amorphous aluminum tantalum titanium oxide (Al$_{0.7}$Ta$_{0.24}$Ti$_{0.06}$O$_{1.77}$) / r2SCAN+rVV10 (remark: a learned potential made the glass) / density 4.89 g/cm³
amorphous hafnium yttrium niobium zirconium oxide (Hf$_{0.58}$Y$_{0.2}$Nb$_{0.16}$Zr$_{0.06}$O$_{1.98}$) / r2SCAN+rVV10 (remark: a learned potential made the glass) / harmonic heat capacity (500 K) 0.384 J/(g K) / harmonic heat capacity (600 K) 0.396 J/(g K)